Computed values

Formula & Space group & Case & experiment & Method & Remark & Result \\
\hline
(0 1 0) Ba3MgGe2 surface & #72 & slab thickness = 15.3 Å & - & HSE12+SOC & - & electron affinity 1.59 eV \\
TiRhCo2 & #123 & Fe-on-Rh substitution (Fe(Rh)), substituted fraction x = 1/8 & - & r²SCAN+rVV10 & - & spin polarisation near the Fermi level -80.78 %; largest spin moment on one atom 2.357 μB \\
ordered Zn0.6Cd0.2Hg0.2Se0.2Te0.8 & #6 & - & - & r2SCAN & doubtful: it includes the strain energy of another functional's geometry & energy of mixing from Cd4HgSeTe4 and Zn4HgSeTe4 in the R3m structure 14.39 meV/atom \\
Sn2NiF6 & #147 & - & - & r²SCAN+rVV10 & doubtful: it includes the strain energy of another functional's geometry & formation energy -2.28 eV/atom \\
RuCo2Al3 & #123 & - & - & PBEsol & - & density of states within about 0.4 eV of the Fermi level 0.522 states/eV per atom \\
Al2SiO5 & #63 & - & Al2SiO5 (sillimanite, Pnma): formation enthalpy -2585.8 kJ/mol (298.15 K) & MACE-MPA-0 (machine-learned potential) & - & formation energy -3.00 eV/atom \\
SrPd2InSi & #129 & neutral Pd-on-In antisite (Pd(In)), simulation box of 30 atoms & - & rev-vdW-DF2 & - & density of states within about 0.4 eV of the Fermi level 0.519 states/eV per atom \\
LaYAgAl & #99 & In-on-Al substitution (In(Al)), substituted fraction x = 1/8 & - & r²SCAN+SOC & - & density of states within about 0.4 eV of the Fermi level 0.670 states/eV per atom \\
LiRaAgAs2 & I-4m2 & - & - & PBEsol & without LO-TO splitting & highest zone-center phonon 317 cm-1 \\
Ga3Al3P2As4 & #25 & Si-on-Ga substitution (Si(Ga)) (next to 3 As and 1 P), substituted fraction x = 1/6 & - & rSCAN & doubtful: it includes the strain energy of another functional's geometry & substitution energy 1.79 eV \\
InGa4P4As & R3m & neutral P-on-Ga antisite (site 4 of 4), 30-atom cell & - & HSE06 & - & mean outward shift of the defect site's first shell of neighbours 0.044 Å; largest shift of a host atom 0.085 Å \\
Ba2SrSn2Sb4 & C2/m & - & - & SG4 & - & density of states within about 0.4 eV of the Fermi level 0.308 states/eV per atom \\